DFT results

compound  space group  case  functional  remark  electron work function [eV]
AgAuTiMg  F-43m  (110) slab, film 11.4 angstroms in thickness  DFT (LDA)  -  4.32
SrNi2P2  I4/mmm  (100) surface, 11.7 Å film  HISS  -  3.68
Al₄GaAs₂Sb₃  I-4m2  (100) slab, film 6.3 angstroms in thickness  DFT (LDA)  doubtful  5.07
Sn₂RhLa  Cmcm  (100) slab, film 4.5 angstroms in thickness  HSE12s  -  3.46
In₃Zn₂  P4/mbm  (100) slab, film 10.8 angstroms in thickness  vdW-DF3-opt2  -  4.27
NiAg2Cu4  I4mm  (100) surface, 5.5 Å film  DFT-PBEsol  doubtful: the cells may differ in a second way, such as a distortion that only some of them made, so their differences needn't come from the stated change  4.56
GaIr₂CaSi  P4/nmm  (100) slab, film 8.2 angstroms in thickness  DFT-PBEsol  -  4.22
VCrMnSi  F-43m  (110) surface, 8.0 Å film  DFT-PBEsol  doubtful  4.72
V₂Ti₂HfN₅  I4/mmm  (110) slab, film 6.3 angstroms in thickness  DFT-r2SCAN  -  2.89
NiZr₃  Cmcm  (110) slab, film 12.3 angstroms in thickness  DFT (LDA)  -  3.67
SrBa₃  P-6m2  (11-20) slab, film 8.6 angstroms in thickness  rev-vdW-DF2  -  2.49
Ni₂As  Fm-3m  (111) slab, film 12.5 angstroms in thickness  DFT-r2SCAN  -  4.81
ZrHf₃C₂N₂  R3m  (11-20) slab, film 4.8 angstroms in thickness  DFT-r2SCAN  -  3.31
Pt₂KRbO₄  Amm2  (010) slab, film 7.1 angstroms in thickness  DFT-r2SCAN  -  3.76
ScPt2In  Fm-3m  (110) surface, 11.5 Å film  r²SCAN+SOC  -  4.18
Mg3Zr4  I4/mmm  (101) surface, 9.1 Å film  DFT-r2SCAN  -  3.37
Al₆Ga₂Co  Immm  (001) slab, film 12.5 angstroms in thickness  DFT-HSE06  -  4.50
TiSTe  R-3m  sheet, 2 layers  r²SCAN+D3(BJ)  doubtful  5.09
In₂Pd₄Ca  I4/mcm  (101) slab, film 11.6 angstroms in thickness  GAM  -  3.85
NiTaHfSi₂  C2/m  (010) slab, film 3.8 angstroms in thickness  DFT-r2SCAN  -  4.44
HfZn2Ga2  Cmcm  (001) surface, 7.7 Å film  DFT-HSE06  -  4.34
IrTa  -  thin (101)-oriented layer, thickness ≈ 11 Å, indexed as {210} in the underlying cubic cell, Co substituted for the outermost Ir  DFT-r2SCAN  -  4.59
RbNa2Bi  Fm-3m  (110) surface, 14.1 Å film  DFT-PBEsol  -  3.02
Al₄CuCo₃  P2/m  (110) slab, film 9.2 angstroms in thickness  r²SCAN+rVV10  -  4.68